Computed values

cleavage of the Si–Si bond in the Si cluster model Si(OH)3-SiH2F by aqueous F⁻, 3 further explicit waters, etchant at 1 mol/L, associative path | r2SCAN-D4/SMD//B3LYP-D4 (remark: this method missed its lab check; the change with temperature is unreliable) | log10 of the Eyring rate per bond in s⁻¹ (80 °C, 1 mol/L of etchant): 3.9
reaction in which H3PO4 cleaves the Ge–N bond of GeF3-NHGe(OH)3, a model fragment of an oxidised germanium nitride surface, in an aqueous medium, 3 further explicit waters, etchant at 1 mol/L, associative path | ωB97M-V/C-PCM//B3LYP-D4 (remark: this method missed its lab check; the change with temperature is unreliable) | log10 of the Eyring rate per bond in s⁻¹ (80 °C, 1 mol/L of etchant): 3.3 | log10 of the Eyring rate per bond in s⁻¹ (160 °C, 1 mol/L of etchant): 5.0
Si–Ge bond cleavage in SiH2(GeH3)-GeH3 (a cluster model of SiGe) by HF2⁻ in aqueous solution, no further explicit waters, etchant at 1 mol/L, associative path | r2SCAN-D4/SMD//B3LYP-D4 (remark: this method missed its lab check; the change with temperature is unreliable; with so few waters the barrier may be far off; ωB97M-V's barriers for Ge and SiGe are far above those from measured etch rates) | log10 of the Eyring rate per bond in s⁻¹ (80 °C, 1 mol/L of etchant): 2.4
Si–Ge bond cleavage in SiH2F-GeH3 (a cluster model of SiGe) by OH⁻ in aqueous solution, 3 further explicit waters, etchant at 1 mol/L, associative path | DLPNO-CCSD(T)/CBS//B3LYP-D4 plus ωB97M-V/SMD solvation (remark: this method missed its lab check; the change with temperature is unreliable; rough, as its top isn't a saddle; ωB97M-V's barriers for Ge and SiGe are far above those from measured etch rates) | log10 of the Eyring rate per bond in s⁻¹ (80 °C, 1 mol/L of etchant): 6.7
H3PO4-assisted hydrolysis of the Si–O bond in Si(CH3)2F-OSiH3 (a low-k organosilicate cluster model) in aqueous solution, 3 further explicit waters, etchant at 1 mol/L, associative path | LC-ωPBE-D3(BJ)/SMD//B3LYP-D4 (remark: this method missed its lab check; the change with temperature is unreliable) | log10 of the Eyring rate per bond in s⁻¹ (80 °C, 1 mol/L of etchant): -1.5 | log10 of the Eyring rate per bond in s⁻¹ (160 °C, 1 mol/L of etchant): -0.8
the aqueous oxidation of the Si-Si bond of Si(SiH3)2F-SiH3 (a cluster model of silicon) by peracetic acid with HF, 3 further explicit waters, etchant at 1 mol/L, its parts already together, multistep oxidation | r2SCAN-D4/SMD//B3LYP-D4 (remark: this method missed its lab check; the change with temperature is unreliable) | log10 of the Eyring rate per bond in s⁻¹ (80 °C, 1 mol/L of preassociated etchant): 5.5
cleavage of the boron–nitrogen bond of B(NH2)2-NHB(NH2)2, a cluster model of BN, by water in aqueous solution, 3 further explicit waters, in pure water, associative path | ωB97M-V/C-PCM//B3LYP-D4 (remark: this method missed its lab check; the change with temperature is unreliable) | log10 of the Eyring rate per bond in s⁻¹ (80 °C, in pure water): -4.5 | log10 of the Eyring rate per bond in s⁻¹ (160 °C, in pure water): -3.0
Si–O bond cleavage in Si(OH)2F-OSiH3 (a cluster model of SiO2) by OH⁻ in aqueous solution, 6 further explicit waters, etchant at 1 mol/L, associative path | r2SCAN-D4/SMD//B3LYP-D4 (remark: this method missed its lab check; the change with temperature is unreliable) | log10 of the Eyring rate per bond in s⁻¹ (80 °C, 1 mol/L of etchant): 5.0
GeH(SiH3)2-H cluster modelling SiGe, with its Ge-H bond oxidized by H2O2 + HF in aqueous solution, 3 further explicit waters, etchant at 1 mol/L, its parts already together, one-step oxidation | PBE0-D3(BJ)/SMD//B3LYP-D4 (remark: this method missed its lab check; the change with temperature is unreliable; B3LYP-D4 and ωB97M-V disagree, so the saddle may be misplaced; ωB97M-V's barriers for Ge and SiGe are far above those from measured etch rates) | log10 of the Eyring rate per bond in s⁻¹ (80 °C, 1 mol/L of preassociated etchant): -5.8
cleavage of the Ti–O bond by H2SO4 in water for the Ti(OH)3-OTi(OH)3 cluster model of TiO2, 3 further explicit waters, etchant at 1 mol/L, its parts already together, a path on which the metal first binds the new group | PBE0-D3(BJ)/SMD//B3LYP-D4 (remark: this method missed its lab check; the change with temperature is unreliable; the metal has fewer neighbors than in many solids, so may react far more easily than its film; the metal may hold too few waters; ωB97M-V's barriers on metals are below measured ones; forms with a further bridge, which can be much lower, were left out) | log10 of the Eyring rate per bond in s⁻¹ (80 °C, 1 mol/L of preassociated etchant): 6.5 | log10 of the Eyring rate per bond in s⁻¹ (160 °C, 1 mol/L of preassociated etchant): 7.4
cleavage of the Hf–O bond by HF in water for the Hf(OH)3-OHf(OH)3 cluster model of HfO2, no further explicit waters, etchant at 1 mol/L, a path on which the metal first binds the new group | r2SCAN-D4/SMD//B3LYP-D4 (remark: this method missed its lab check; the change with temperature is unreliable; the metal has fewer neighbors than in many solids, so may react far more easily than its film; the metal may hold too few waters; ωB97M-V's barriers on metals are below measured ones; forms with a further bridge, which can be much lower, were left out) | log10 of the Eyring rate per bond in s⁻¹ (80 °C, 1 mol/L of etchant): 3.8
aqueous cleavage of the Ge-O bond of GeH2(GeH3)-OH (a cluster model of germanium) by water, 3 further explicit waters, in pure water, associative path | LC-ωPBE-D3(BJ)/SMD//B3LYP-D4 (remark: this method missed its lab check; the change with temperature is unreliable) | log10 of the Eyring rate per bond in s⁻¹ (80 °C, in pure water): -3.4 | log10 of the Eyring rate per bond in s⁻¹ (160 °C, in pure water): -1.8
Sc-N hydrolysis step in acidic wet etching of ScN (modeled by the Sc(OH)2(H2O)-NHSc(OH)2(H2O) cluster) with aqueous H3O⁺, 3 further explicit waters, etchant at 1 mol/L, hydrolysis | LC-ωPBE-D3(BJ)/SMD//B3LYP-D4 (remark: this method missed its lab check; the change with temperature is unreliable; the metal has fewer neighbors than in many solids, so may react far more easily than its film; the metal may hold too few waters; ωB97M-V's barriers on metals are below measured ones; forms with a further bridge, which can be much lower, were left out) | log10 of the Eyring rate per bond in s⁻¹ (80 °C, 1 mol/L of etchant): 4.7 | log10 of the Eyring rate per bond in s⁻¹ (160 °C, 1 mol/L of etchant): 6.0
aqueous cleavage of the Si-C bond of SiF3-CH=CH2 (a cluster model of a low-k film, as made or after a plasma) by water, 3 further explicit waters, in pure water, associative path | PBE0-D3(BJ)/SMD//B3LYP-D4 (remark: this method missed its lab check; the change with temperature is unreliable) | log10 of the Eyring rate per bond in s⁻¹ (80 °C, in pure water): -4.7 | log10 of the Eyring rate per bond in s⁻¹ (160 °C, in pure water): -3.0
reaction of the F⁻ anion with SiH2(GeH3)–GeH3 (model compound for SiGe) that cleaves the Si–Ge linkage in water, 4 further explicit waters, etchant at 1 mol/L, associative path | ωB97M-V/C-PCM//B3LYP-D4 (remark: this method missed its lab check; the change with temperature is unreliable; ωB97M-V's barriers for Ge and SiGe are far above those from measured etch rates) | log10 of the Eyring rate per bond in s⁻¹ (80 °C, 1 mol/L of etchant): 1.6
the aqueous cleavage of the W-O bond of WO2(OH)-OWO2OH (a cluster model of WO3) by H3PO4, 6 further explicit waters, etchant at 1 mol/L, a path on which the metal first binds the new group | LC-ωPBE-D3(BJ)/SMD//B3LYP-D4 (remark: this method missed its lab check; the change with temperature is unreliable; the vibrations don't confirm a saddle; the metal has fewer neighbors than in many solids, so may react far more easily than its film; the metal may hold too few waters; ωB97M-V's barriers on metals are below measured ones; forms with a further bridge, which can be much lower, were left out) | log10 of the Eyring rate per bond in s⁻¹ (80 °C, 1 mol/L of etchant): 7.0 | log10 of the Eyring rate per bond in s⁻¹ (160 °C, 1 mol/L of etchant): 8.0
aqueous-phase oxidation of the Ge-Ge bond of GeH2(OH)-GeH3 (Ge cluster model) by H2O2 + F⁻, 3 further explicit waters, etchant at 1 mol/L, its parts already together, one-step oxidation | LC-ωPBE-D3(BJ)/SMD//B3LYP-D4 (remark: this method missed its lab check; the change with temperature is unreliable; ωB97M-V's barriers for Ge and SiGe are far above those from measured etch rates) | log10 of the Eyring rate per bond in s⁻¹ (80 °C, 1 mol/L of preassociated etchant): -11.7
aqueous-phase attack of the HF2⁻ ion that cleaves the Si–N bond of SiF3-NHSiH3 (a cluster representing silicon nitride), 4 further explicit waters, etchant at 1 mol/L, associative path | PBE0-D3(BJ)/SMD//B3LYP-D4 (remark: this method missed its lab check; the change with temperature is unreliable; ωB97M-V's Si-N barriers are far below those from measured etch rates) | log10 of the Eyring rate per bond in s⁻¹ (80 °C, 1 mol/L of etchant): 7.3
the aqueous oxidation of the Si-Si bond of SiH2(SiH3)-SiH3 (a cluster model of silicon) by HO2⁻, 6 further explicit waters, etchant at 1 mol/L, multistep oxidation | PBE0-D3(BJ)/SMD//B3LYP-D4 (remark: this method missed its lab check; the change with temperature is unreliable) | log10 of the Eyring rate per bond in s⁻¹ (80 °C, 1 mol/L of etchant): 3.6
HF-induced cleavage of the Si-C bond of SiF3-C6H5 in water (cluster model of an as-deposited or plasma-treated low-k film), 3 further explicit waters, etchant at 1 mol/L, associative path | LC-ωPBE-D3(BJ)/SMD//B3LYP-D4 (remark: this method missed its lab check; the change with temperature is unreliable) | log10 of the Eyring rate per bond in s⁻¹ (80 °C, 1 mol/L of etchant): -5.5
OH⁻ attack on Si(SiH3)3-H (a cluster representing silicon) with Si–H cleavage in water, 2 further explicit waters, etchant at 1 mol/L, associative path | DLPNO-CCSD(T)/CBS//B3LYP-D4 plus ωB97M-V/SMD solvation (remark: this method missed its lab check; the change with temperature is unreliable) | log10 of the Eyring rate per bond in s⁻¹ (80 °C, 1 mol/L of etchant): 0.3
GeH(OH)2-GeH3 germanium cluster model with its Ge-Ge bond oxidized by H2O2 and HF in aqueous solution, 3 further explicit waters, etchant at 1 mol/L, its parts already together, multistep oxidation | LC-ωPBE-D3(BJ)/SMD//B3LYP-D4 (remark: this method missed its lab check; the change with temperature is unreliable; ωB97M-V's barriers for Ge and SiGe are far above those from measured etch rates) | log10 of the Eyring rate per bond in s⁻¹ (80 °C, 1 mol/L of preassociated etchant): -10.2
F⁻-induced Si–C bond scission in Si(OH)3–CH3 (low-k SiCOH cluster model) in aqueous solution, no further explicit waters, etchant at 1 mol/L, associative path | DLPNO-CCSD(T)/CBS//B3LYP-D4 plus ωB97M-V/SMD solvation (remark: this method missed its lab check; the change with temperature is unreliable; B3LYP-D4 and ωB97M-V disagree, so the saddle may be misplaced; with so few waters the barrier may be far off) | log10 of the Eyring rate per bond in s⁻¹ (80 °C, 1 mol/L of etchant): -3.5
H2O2 oxidation of the Ge–Ge linkage of GeH2(GeH3)-GeH3 (a molecular model of germanium) in water, 4 further explicit waters, etchant at 1 mol/L, one-step oxidation | PBE0-D3(BJ)/SMD//B3LYP-D4 (remark: this method missed its lab check; the change with temperature is unreliable; another saddle is lower in this method; ωB97M-V's barriers for Ge and SiGe are far above those from measured etch rates) | log10 of the Eyring rate per bond in s⁻¹ (80 °C, 1 mol/L of etchant): -11.6